Computed values

According to LAK, rhombohedral HfZrPbCaO6 (space group R3m) (remark: doubtful: it includes the strain energy of another functional's geometry) has an energy relative to the composition-weighted average of Pb2ZrHfO6 and Ca2ZrHfO6 in their R3m forms of 4.472 meV per atom.